DFT results

At the optB88-vdW//rev-vdW-DF2 level, the decomposition of surface-bound CH2NH2 to surface-bound CH2NH and hydrogen adatom on Ru(10-15) (remark: the same calculation in rev-vdW-DF2 missed its lab check) shows an activation barrier from the adsorbed reactant of 1.12 eV.